compound & symmetry & system & method & remark & result \\
\hline
rhombohedral intermetallic SrPd2Zn & R-3m, #166 & - & DFT-r2SCAN & - & phonon-limited basal-plane resistivity at 300 K 5.721 μΩ cm; phonon-limited resistivity along the c axis at 300 K 15.89 μΩ cm; electron-phonon coupling parameter 0.176; electronic mean free path at T = 300 K 22.77 nm \\
Ti4Fe & I4/m & - & AM05 & - & density of states within about 0.2 eV of the Fermi energy 1.307 states/eV per atom \\
orthorhombic tantalum vanadium boride Ta2VB4 & Immm, #71 & - & SCAN & - & theoretical band gap 0.0 eV \\
trigonal chromium molybdenum vanadium nitride Cr2MoVN4 & P3m1, #156 & - & DFT-PBEsol & - & formation energy -0.8 eV/atom \\
triclinic Mg2Hg4Se3S3 & P1, #1 & - & DFT-PBEsol & doubtful: it relaxed to a cell whose proportions differ from the given one's by over 8% & theoretical band gap 0.2 eV \\
tetragonal magnesium cadmium selenide MgCd4Se5 & I-4m2, #119 & - & DFT-PBEsol & doubtful & ε(0) 10 \\
orthorhombic intermetallic TiIrRhCu & Pmmm, #47 & - & DFT-PBEsol & - & density of states within about 0.2 eV of the Fermi energy 0.858 states/eV per atom; Fermi velocity averaged over the Fermi surface 2.898 10⁵ m/s; Hill-averaged shear modulus GH 108.4 GPa; E_VRH 283.6 GPa; free-carrier plasma energy averaged over all directions 4.361 eV; ρ0λ averaged over transport directions 8.998 10⁻¹⁶ Ω m² \\
tetragonal intermetallic Pd3NiZn2 & P4/mmm, #123 & - & DFT-PBEsol & - & net magnetization 0.1 Bohr magnetons per atom \\
orthorhombic Bi4Te3O4 & Amm2, #38 & in the Bi4Se3O4 lattice & DFT-PBEsol & - & density of states within about 0.4 eV of the Fermi energy 0.110 states/eV per atom \\
tetragonal niobium titanium aluminum boride NbTi2AlB & P4/mmm, #123 & in the HfTi2AlB lattice & DFT-HSE06 & - & lowest zone-centre optic mode frequency (negative when imaginary) 151.8 cm-1 \\
trigonal Sr2CoZnO2Se2 & P3m1, #156 & uniaxial strain ∥ [11-20]: -0.5% & DFT-r2SCAN & not the ground state & mean atomic volume 20 A^3/atom \\
trigonal intermetallic Pd2CuAl3 & P-3m1, #164 & - & vdW-DF & - & mean atomic volume 15 A^3/atom \\